With GGA-PBEsol, we obtain for rutile TiO2 with 1 Ge for Ti in 8 formula units ((110) film clamped to the lattice of IrO2, space group Cm, the ideal rutile cell's axes a ≤ b, single domain at 0 K and fixed strain) (remark: the same calculation in r2SCAN+rVV10 missed its lab check; for one orientation of the dopants; the cell is polar, so this may be a frozen ferroelectric's response; undoped rutile TiO2 comes out much too soft) a smallest principal component of the static permittivity tensor of 108, a principal static dielectric constant ε2 (ε1 ≤ ε2 ≤ ε3) of 109 and a largest eigenvalue of the static dielectric tensor of 148. With GGA-PBEsol, we obtain for an anatase cell of 8 TiO₂ units with 3 of its titanium atoms replaced by hafnium (space group P2, single quasi-random configuration, referred to ideal anatase axes with a ≤ b, one domain at 0 K, cell clamped at its stress-free size and shape) (remark: the same calculation in r2SCAN+rVV10 missed its lab check; a very soft mode makes the permittivity uncertain along one axis; the cell is polar, so this may be a frozen ferroelectric's response) a smallest principal component of the static permittivity tensor of 22.7, a principal static dielectric constant ε2 (ε1 ≤ ε2 ≤ ε3) of 106 and a largest eigenvalue of the static dielectric tensor of 252. Calculations on rutile TiO₂ codoped with 1 La_Ti and 1 Cl_O per 8 f.u. (lowest-energy configuration found, relaxed at zero stress, space group Imm2, ideal rutile axes a ≤ b, single domain, clamped, 0 K) with LDA (remark: the same calculation in r2SCAN+rVV10 missed its lab check; a very soft mode makes the permittivity uncertain along one axis; the cell is polar, so this may be a frozen ferroelectric's response; undoped rutile TiO2 comes out much too soft) yield a smallest principal component of the static permittivity tensor of 16.2, a principal static dielectric constant ε2 (ε1 ≤ ε2 ≤ ε3) of 37.3 and a largest eigenvalue of the static dielectric tensor of 91.1. Calculations on the perovskite phase of KNbO₃ (monodomain R3m crystal, stress-free lattice, a ≤ b ≤ c in the pseudocubic frame, fixed-strain values at 0 K) with r²SCAN+rVV10 with PBEsol's Born charges and ε∞ (remark: this method missed its lab check; the cell is polar, so this may be a frozen ferroelectric's response; one mode may be slightly unstable) yield a smallest principal component of the static permittivity tensor of 28.0, a principal static dielectric constant ε2 (ε1 ≤ ε2 ≤ ε3) of 48.9 and a largest eigenvalue of the static dielectric tensor of 49.4. With LDA, we obtain for the perovskite phase of SrTiO₃ ((001) film at +1% biaxial strain, space group Ima2, pseudocubic axes a ≤ b, single domain at 0 K and fixed strain) (remark: the same calculation in r2SCAN+rVV10 missed its lab check; the cell is polar, so this may be a frozen ferroelectric's response; its symmetry isn't settled; omits the quantum motion that keeps real SrTiO3 non-polar) a smallest principal component of the static permittivity tensor of 115, a principal static dielectric constant ε2 (ε1 ≤ ε2 ≤ ε3) of 172 and a largest eigenvalue of the static dielectric tensor of 494. Calculations on rutile TiO2 ((111) film strained 50% of the way to the lattice of SnO2, space group Cc, the ideal rutile cell's axes a ≤ b, single domain at 0 K and fixed strain) with r²SCAN+rVV10 with PBEsol's Born charges and ε∞ (remark: this method missed its lab check; the cell is polar, so this may be a frozen ferroelectric's response; undoped rutile TiO2 comes out much too soft) yield a smallest principal component of the static permittivity tensor of 121, a principal static dielectric constant ε2 (ε1 ≤ ε2 ≤ ε3) of 187 and a largest eigenvalue of the static dielectric tensor of 375. Calculations on La/V co-substituted anatase TiO₂ with 1 La and 1 V on the Ti sublattice per 8 f.u. (lowest-energy arrangement identified, zero stress, space group P1, ideal anatase setting with a ≤ b, monodomain, clamped (constant-strain) response at 0 K) with GGA-PBEsol (remark: the same calculation in r2SCAN+rVV10 missed its lab check; a very soft mode makes the permittivity uncertain along one axis; functionals disagree over twofold along one direction; functionals give different space groups; the cell is polar, so this may be a frozen ferroelectric's response) yield a smallest principal component of the static permittivity tensor of 22.3, a principal static dielectric constant ε2 (ε1 ≤ ε2 ≤ ε3) of 36.2 and a largest eigenvalue of the static dielectric tensor of 321. Calculations on TiO₂:F (rutile, 4 F_O + 1 V_Ti in 8 f.u.) (lowest arrangement found, stress-free, space group C2/m, the ideal rutile cell's axes a ≤ b, single domain at 0 K and fixed strain) with LDA (remark: the same calculation in r2SCAN+rVV10 missed its lab check; undoped rutile TiO2 comes out much too soft) yield a smallest principal component of the static permittivity tensor of 47.8, a principal static dielectric constant ε2 (ε1 ≤ ε2 ≤ ε3) of 57.4 and a largest eigenvalue of the static dielectric tensor of 88.5.